Computed values

crystal & system & method & Ge-O Wiberg bond order (bond to the leaving group) & intrinsic atomic orbital charge on the central Ge [e] & intrinsic atomic orbital charge on the leaving O [e] \\
\hline
the fourth transition state in the aqueous cleavage of the Ge-O bond of GeCl3-OGeH3 (a cluster model of GeO2) by F⁻ & 3 further explicit waters, etchant at 1 mol/L, associative path; at this point: Ge-O breaks & ωB97M-V/SMD//B3LYP-D4 & 0.08 & 1.31 & -0.82 \\